DFT results

crystal & symmetry & theory & energy gain from the polar distortion [meV/atom] & barrier height ΔE for switching the polarization from +P to −P [meV/atom] \\
\hline
Pb$_{2}$DySbO$_{6}$ & R3 & r2SCAN, an upper bound & 1.2 & 6.7 \\
AlO(OH) & R3m & r2SCAN+rVV10 & 9.3 & 9.3 \\
KOH·H2O & Cm & r2SCAN+rVV10, an upper bound & 84.6 & 84.6 \\
CsKSn$_{2}$O$_{3}$ & Cm & r2SCAN & 1.8 & 1.8 \\
Pb$_{2}$DyTaO$_{6}$ & R3 & r2SCAN, an upper bound & 10.3 & 10.3 \\
AgTmGe$_{2}$S$_{4}$ & Cm & r2SCAN+rVV10 & 22.5 & 22.5 \\
Na$_{2}$CdZnF$_{6}$ & R3 & r2SCAN, an upper bound & 8.8 & 16.8 \\
NaNbO$_{3}$ & R3c & r2SCAN+rVV10, an upper bound & 9.6 & 9.6 \\
Rb$_{2}$NaAlBi$_{2}$ & Ibam & r2SCAN+rVV10, an upper bound & 0.0 & 0.0 \\
Sn3F8 & P21/c & rev-vdW-DF2, an upper bound & 0.0 & 0.0 \\
K$_{2}$SnO$_{3}$ & Cmc2$_{1}$ & r2SCAN & 5.1 & 5.1 \\
KLaGeSe$_{4}$ & P2$_{1}$ & r2SCAN+rVV10 & 4.5 & 4.5 \\
BiZnO$_{3}$ & R3 & r2SCAN & 3.1 & 28.7 \\
GeF$_{2}$ & Pnma & r2SCAN, an upper bound & 0.0 & 0.0 \\